Computed values

Calculations on Sr2Ru4CuSb3 in P-4m2 with SevenNet-l3i5 (machine-learned potential) yield a volume per atom of 21 Å³/atom.

Calculations on orthorhombic Mn4VPtC2 in Immm, No. 71 with mBEEF (remark: doubtful: it includes the strain energy of another functional's geometry) yield an E_f of 0.0 eV/atom.

With HSE06, we obtain for GeSiCSn in I212121 a volume per atom of 18 Å³/atom.

Calculations on monoclinic BaNb3O8 in C2/m, No. 12 with BEEF-vdW yield a volume per atom of 18 Å³/atom.

With r2SCAN, we obtain for Cu3AgPb2Te6 in P1 (+1.5% uniaxial strain along [001]) a unit cell dimension a of 7.601 Å, a length of lattice vector b of 7.642 Å, a c-axis length of 7.838 Å, a crystal density of 6.585 g cm⁻³, an average nearest-neighbor distance of 2.645 Å and a smallest first-neighbour distance of tellurium of 2.548 Å.

With N12, we obtain for orthorhombic CoPt5 in Cmmm, No. 65 a volume per atom of 14 Å³/atom.

Calculations on tetragonal SrAgO2 in P4/mmm, No. 123 with PBEsol (remark: without LO-TO splitting) yield an ω_max(Γ) of 565 cm⁻¹.

Calculations on Ga6AlAsSb6 in R3m (at 2 GPa) with PET-OMAD-S (machine-learned potential) yield a volume per atom of 27 Å³/atom.